Computed values

H/Si(001)-(2×1) surface, neutral Ga atom on Si's site, 2.36 nm² cell by HSE06-D3(BJ)//r²SCAN+rVV10 (remark: r2SCAN+rVV10 missed its lab check; a state is metallic, and so sensitive to the k-mesh; its electronic state is in doubt) -> segregation energy from the ninth atomic layer to the top atomic layer, with that site's H gone to the gas as ½ H2 (negative if favourable) -0.44 eV